DFT results

| Crystal | Method | Remark | Electron barrier [eV] | Hole barrier [eV] |
|---|---|---|---|---|
| tetragonal FeNi(100)/trigonal lanthanum oxide (0001) stack | r2SCAN+rVV10 with HSE06 band edges | this method failed a lab check: a barrier's change between two metals on one substrate | 1.82 | 3.45 |
| NbIr on c-BN(001) | r2SCAN with HSE06 band edges | this method failed its lab check | 3.27 | 2.51 |
| cubic FeNi3(100)/trigonal germanium dioxide (10-11) stack | r2SCAN+rVV10 with HSE06 band edges | this method failed a lab check: a barrier's change between two metals on one substrate | 1.18 | 4.26 |
| Fm-3m Co2MnSi(110) on R-3m NaHF2(01-12) | r2SCAN+rVV10 with HSE06 band edges | this method failed a lab check: a barrier's change between two metals on one substrate | 3.49 | 5.92 |
| niobium diselenide/monolayer antimony telluride junction | r2SCAN+rVV10 with HSE06 band edges | this method failed a lab check: a barrier's change between two contacts, against spectra | 0.542 | 0.192 |
| hexagonal Hf5Si3(10-10)/orthorhombic Gd3NbO7(100) stack | r2SCAN+rVV10 with HSE06 band edges | this method failed a lab check: a barrier's change between two metals on one substrate; 4f levels left out | 0.35 | 3.91 |
| fcc copper(110)/β-Zr2N2S(10-10) stack | r2SCAN+rVV10 with HSE06 band edges | this method failed a lab check: a barrier's change between two metals on one substrate | 0.13 | 1.30 |
| TiPt3/indium arsenide (100) contact | r2SCAN with HSE06 band edges | this method failed its lab check | -0.26 | 0.51 |
| cubic ruthenium aluminide (111)/rhombohedral yttrium oxyfluoride (0001) stack | r2SCAN+rVV10 with HSE06 band edges | this method failed a lab check: a barrier's change between two metals on one substrate | 3.17 | 3.49 |
| niobium carbide/In2AsP(001) contact | r2SCAN with HSE06 band edges | this method failed a lab check: a barrier's change between two contacts on one III–V crystal; this method failed a lab check: a barrier's change between two nitrides or other such compounds on Si or Ge | -0.09 | 0.84 |
| Ni2In3/InAlAs2(001) contact | r2SCAN with HSE06 band edges | this method failed its lab check | 0.59 | 0.77 |
| bismuth/InAlAs2(110) contact | r2SCAN with HSE06 band edges | this method failed a lab check: a barrier's change between two contacts on one III–V crystal; this method failed a lab check: a barrier's change between two nitrides or other such compounds on Si or Ge | 0.60 | 0.76 |